DFT (r2SCAN) gives NaIF4 (space group I4/mcm) a valence-band hole effective mass within the ab plane of 23 m_e and a hole eff. mass (c direction) of 21 m_e.
DFT (r2SCAN) predicts that NaCaBiO3 (sodium calcium bismuth oxide) (space group C2/c, monoclinic) has a mh* at 3° from [101] of 0.97 m_e, a hole effective mass along b of 1.4 m_e and a mh* at 3° from [10−1] of 5.8 m_e.
r2SCAN+rVV10 gives TiC2N6H12F6 (space group C2/m, monoclinic) a hole effective mass along b of 1.4 m_e and a hole eff. mass (c direction) of 2.1 m_e.
DFT (r2SCAN) predicts that K2Re3S6 (potassium rhenium sulfide) (space group C2/c, monoclinic) has a hole effective mass along b of 0.87 m_e, a hole eff. mass (c direction) of 1.5 m_e and a mh* normal to the bc plane of 7.7 m_e.
r2SCAN+rVV10 gives Mg2CdSnCl8 (magnesium cadmium tin chloride) (space group P2/m, monoclinic) a mh* at 2° from [10−1] of 0.54 m_e, a hole effective mass along b of 1.4 m_e and a mh* at 5° from [101] of 13 m_e.
DFT (r2SCAN) predicts that CaTi(SO4)3 (space group R3c) has a valence-band hole effective mass within the ab plane of 21 m_e and a hole eff. mass (c direction) of 5.9 m_e.
r2SCAN+rVV10 gives CsRb5H6 (cesium rubidium hydride) (space group C2/m, monoclinic) an effective hole mass along a direction 4° from the a axis of 1.0 m_e, a hole effective mass at 4 degrees from the direction perpendicular to the ab plane of 1.0 m_e and a hole effective mass along b of 1.0 m_e.
r2SCAN+U predicts that Mn5VO8 (manganese vanadium oxide) (space group C2/m, monoclinic) has an out-of-plane hole effective mass (⊥ ab) of 2.4 m_e, a hole effective mass along b of 3.5 m_e and a mh* along a of 10 m_e.
r2SCAN+rVV10 predicts that KErCl4 (space group C2/c) has a mh* along a of 1.1 m_e.
r2SCAN+U+rVV10 predicts that Bi2MnBr8 (bismuth manganese bromide) (space group C2/m, monoclinic) has a hole effective mass along b of 0.74 m_e and a hole eff. mass (c direction) of 12 m_e.
r2SCAN+rVV10 predicts that Zr7Cs2CCl18 (space group R-3, rhombohedral) has a valence-band hole effective mass within the ab plane of 27 m_e and a hole eff. mass (c direction) of 9.4 m_e.
r2SCAN+rVV10 gives C9H13N4NdO9 (space group P-1, triclinic) a mh* along a of 1.4 m_e.
r2SCAN+rVV10 predicts that HfGa2Cl4F2 (space group C2/m, monoclinic) has a mh* at 15° from [10−1] of 0.89 m_e, a hole effective mass along b of 4.2 m_e and a mh* at 23° from [101] of 5.6 m_e.
r2SCAN+rVV10 predicts that C6H14Cl2FeNO5 (space group P-1, triclinic) has an effective hole mass along a direction 8 degrees from the crystallographic b axis of 36 m_e.
DFT (r2SCAN) predicts that CdBe2F6 (cadmium beryllium fluoride) (space group C2/c, monoclinic) has an effective hole mass along a direction 7° from the a axis of 1.9 m_e, a hole effective mass along b of 4.0 m_e and a hole effective mass at 7 degrees from the direction perpendicular to the ab plane of 39 m_e.
r2SCAN+rVV10 predicts that Pb3MgBr8 (lead magnesium bromide) (space group R-3m, rhombohedral) has a valence-band hole effective mass within the ab plane of 2.1 m_e and a hole eff. mass (c direction) of 2.3 m_e.
r2SCAN+rVV10 gives BeTe (beryllium telluride) (space group P-3m1, trigonal) a valence-band hole effective mass within the ab plane of 0.48 m_e and a hole eff. mass (c direction) of 2.6 m_e.
r2SCAN+U+rVV10 gives FeAlBr6 (iron aluminum bromide) (space group Cm, monoclinic) a hole effective mass at 7 degrees from the direction perpendicular to the ab plane of 4.4 m_e, a hole effective mass along b of 4.4 m_e and an effective hole mass along a direction 7° from the a axis of 6.8 m_e.
r2SCAN+rVV10 predicts that C4H9NO2 (space group C2/c) has an out-of-plane hole effective mass (⊥ ab) of 1.9 m_e, a mh* along a of 15 m_e and a hole effective mass along b of 17 m_e.
DFT (r2SCAN) predicts that Re3Ba5O15Cl (space group P6_3cm, hexagonal) has a valence-band hole effective mass within the ab plane of 18 m_e and a hole eff. mass (c direction) of 12 m_e.
r2SCAN+rVV10 gives Cs2Pr2NpSe6 (cesium praseodymium neptunium selenide) (space group C2/m, monoclinic) a hole effective mass along b of 1.9 m_e and a mh* along a of 5.4 m_e.
DFT (r2SCAN) gives CaGeS2 (space group Pmn2_1, orthorhombic) a hole eff. mass (c direction) of 0.24 m_e, a mh* along a of 0.45 m_e and a hole effective mass along b of 14 m_e.
DFT (r2SCAN) gives PrAlH6 (space group R-3m) a valence-band hole effective mass within the ab plane of 0.77 m_e and a hole eff. mass (c direction) of 0.88 m_e.
r2SCAN+rVV10 gives HfGeCl6 (space group P-31c, trigonal) a valence-band hole effective mass within the ab plane of 3.4 m_e and a hole eff. mass (c direction) of 2.8 m_e.